DFT results

| Formula | System | Theory | Result |
|---|---|---|---|
| [Bi(C2H8N2)2(H2O)4]³⁺(aq) | dodecahedral, singlet, ligand bound by 4 amine N; ligand, in any protonation state: ethylenediamine | B3LYP-D4/C-PCM with 12 explicit outer waters | d_av(Bi–N_amine) 2.474 Å; mean bismuth–oxygen distance for inner-sphere water ligands 2.774 Å; total number of HBs donated to the outer solvating waters 9; number of hydrogen bonds accepted from outer-sphere water molecules 3 |
| intralayer B interstitial in free-standing monolayer InSe | - | rev-vdW-DF2 | charge state with the lowest formation energy at midgap E_F 1 e |